* Si(100)-(2×1), with one H on each dimer atom, then modified (H replaced by Br: 3.4 per nm²), recoil ejection of SiBr from the surface, kick along the outward normal to the group SiBr as a whole, which has 3 Si-Si bonds to the surface and whose Si lies 2.07 Å below the highest atom, 1.18 nm² cell at 0 K: r²SCAN (remark: Bader's method divides the host's own bonds unreliably) Bader charge of the kicked Si (before the kick) 0.52 e, mean Bader charge of the Si bonded to it (before the kick) 0.28 e
* 2×1-reconstructed Si₀.₅Ge₀.₅(100) with one H on each dimer atom, modified by adding O at 13.1 per nm², recoil ejection of SiO2(OH)2 from the surface, kick along the outward normal to the group SiO2(OH)2 as a whole with ligands that it shared with its neighbours, which has 1 O-Ge and 1 O-Si bonds to the surface and whose Si lies 1.80 Å below the highest atom, 1.22 nm² cell at 0 K: r²SCAN (remark: Bader's method divides the host's own bonds unreliably) Bader charge of the kicked Si (before the kick) 3.22 e, mean Bader charge of the Ge bonded to it (before the kick) 0.89 e, mean Bader charge of the Si bonded to it (before the kick) 2.58 e